Compound & Space group & Case & Theory & Result \\
\hline
MoRu6 & - & (001) film, about 12 Å thick ({210} on the underlying cubic axes), with Co for the outermost Ru & r²SCAN & DOS within ~0.2 eV of E_F 1.009 states/eV per atom; near-E_F spin polarization -6.70 %; maximum atom-resolved spin moment 1.911 Bohr magnetons \\
Ti2CoGa & P4/mmm & - & WC & DOS within ~0.2 eV of E_F 1.166 states/eV per atom; average v_F 1.958 10⁵ m/s \\
(0001) Ir₃Ta surface & R3̄m, rhombohedral & 4.5 Å thick film & LDA & DOS within ~0.2 eV of E_F 1.151 states/eV per atom \\
Co₂Ni₂Pd & - & thin film exposing the (101̄1) face, ≈9-Å-thick layer with the outermost Pd substituted by Ru, indices in the ordered crystal's lattice basis & PBEsol & DOS within ~0.2 eV of E_F 1.298 states/eV per atom; near-E_F spin polarization -58.15 %; maximum atom-resolved spin moment 1.909 Bohr magnetons \\